First-principles data

Ni3PdCo2 [C2/m] by PBEsol => formation enthalpy 0.1 eV per atom
ZnYGeN3 [Cc], neutral vacancy on the zinc sublattice, supercell size: 36 atoms by r2SCAN+rVV10 => theoretical largest eigenvalue gap in the neighborhood of the Fermi level 1.758 eV, theoretical energy gap between occupied and unoccupied states 0.587 eV